DFT results

formula, symmetry, method, energy above the other structure by the RPA [meV per atom]
rock-salt HfN, Fm-3m, the RPA on two polymorphs (on r2SCAN's orbitals), 30